According to DFT (PBEsol), a neutral Pd antisite on the Si site (site 2 of 2) in Pd2Si in #157 (27 atoms per supercell) has an avg. 1NN radial relaxation around the defect (+ outward, − inward) of 0.115 Å and a largest host-atom relaxation distance of 0.279 Å.

At the SCAN level, the (110) surface of rock-salt SnSe in Fm-3m (8.4 Å film) (remark: doubtful: it includes the strain energy of another functional's geometry) shows a specific surface energy of 0.16 J m-2.

According to r2SCAN+D3(BJ)-ATM, MoW2Si4Ge2 in #5 has a formation enthalpy of -0.18 eV per atom.

According to DFT (PBE), body-centered tetragonal ZnO (remark: doubtful) has an εs of 10.3. Experimentally, ZnO (P63mc) has a static permittivity of 9 (300 K, bulk).

According to DFT (PBE), ordered Sn0.25Si0.25Ge0.5 in #8 has a volume of 25.7 A^3/atom.

At the DFT (PBEsol) level, GeSiN2O in Cm shows a calculated widest gap in the density of states around EF of 3.548 eV and a calculated gap between the highest occupied and lowest unoccupied levels of 3.548 eV.

According to DFT (PBE), VHfO4 in #14 has a magnetization M of 0.17 μB per atom.

At the DFT (PBEsol) level, the Al2CuAg (110) surface in #47 (10.2 Å thick film) shows a specific surface energy of 1.09 J m-2.

At the MACE-MPA-0 (machine-learned potential) level, HfZrSiN4 in I212121 shows a Debye temperature from elastic constants of 469.5 K.

According to revPBE+D3, a 2D sheet of tetradymite-type Sb2SeTe2 (layer count 2) has an electron affinity of 4.25 eV.

At the DFT (PBE) level, substitutional Sn on the Bi site in a sheet of BiLaO2I2 (1 out of 4) shows a cell parameter a of 4.095 Å, a thickness t measured between outermost atomic centres of 6.236 Å, an average nearest-neighbor distance at the 4-coordinate dopant site of 2.290 Å and a ΔA_atom/A_atom of -0.604 %.

At the DFT (PBE) level, SnGeSc2Te5 in #8 shows a formation enthalpy of -0.71 eV per atom.

At the DFT (PBEsol) level, a neutral Sn vacancy defect in cubic perovskite SnPbO3 (relative to the pure elements, supercell of 40 atoms) shows an energy of formation of 9.92 eV.

At the r2SCAN+D4 level, Cu3AgBr4 in P-43m shows an electron band mass of 0.19 m0.

At the DFT (PBE) level, TiSiO4 in #31 shows a hole conductivity effective mass (directional harmonic mean) of 1.771 m0.

At the DFT (PBEsol) level, the (100) surface of HfO2 in Pca21 (5.2 Å film) (remark: doubtful: the cells may differ in a second way, such as a distortion that only some of them made, so their differences needn't come from the stated change) shows a specific surface energy of 1.43 J m-2.

According to PBE+D3(BJ), the (110) surface plane of stishovite (SiO2) in #136 (11.9 Å thick film) has an electron affinity of 4.27 eV. In the lab, SiO2 (amorphous) shows an electron affinity of 0.9 eV (300 K, approximate).

According to r2SCAN meta-GGA, the PdMgO2 (10-10) surface in #166 (3.5 Å thick film) has a DOS near EF (about ±0.2 eV) of 0.726 states/eV per atom.

At the DFT-LDA level, the CuAsN2 (110) surface in #122 (8.0 Å thick film) shows a specific surface energy of 1.18 J m-2.

At the DFT (PBE) level, the (100) surface of beta-MnO2 in P42/mnm (8.9 Å film) (remark: not the ground state) shows a magnetization M of 1.00 μB per atom.

At the DFT (PBE) level, AlAgTe2 in #156 (remark: doubtful: it includes the strain energy of another functional's geometry) shows a formation enthalpy of -0.23 eV per atom.

According to r2SCAN meta-GGA, a 2D sheet of Ga3Te2S has a formation enthalpy of -0.51 eV per atom.

According to PET-OMat-S (machine-learned potential), the (010) surface of Zr2PtNi in Amm2 (8.4 Å film) has a specific surface energy of 1.64 J m-2.

At the vdW-DF-C09 level, a neutral Zn antisite on the Cd site in Zn2CdTe3 in #156 (relative to the pure elements, supercell of 24 atoms) (remark: doubtful: it includes the strain energy of another functional's geometry) shows an energy of formation of -0.05 eV.